Task: estimate the r²SCAN result for tetragonal Mn₄TiN₅ in I4/m.
Answer: crystal density 5.95 g cm⁻³, formation energy ΔE_cp relative to the most competing phases 26 meV/atom, crystal binding energy relative to isolated atoms 4.99 eV atom⁻¹ and density of states at the Fermi level 0.33 per eV per atom

Task: estimate the r²SCAN result for tetragonal MnPd₁₅S₁₆ in I4̄.
Answer: ΔH_f -0.5 eV atom⁻¹

Q: What does r²SCAN give for orthorhombic Bi₂W₂O₉ in Pbcn?
A: The crystal density is 8.73 g cm⁻³, the formation energy ΔE_cp relative to the most competing phases is -4 meV/atom and the crystal binding energy relative to isolated atoms is 5.54 eV atom⁻¹.

Task: estimate the r²SCAN result for rhombohedral CsHf₂N₃ in R3̄m.
Answer: calculated direct gap E_g^dir 2.20 eV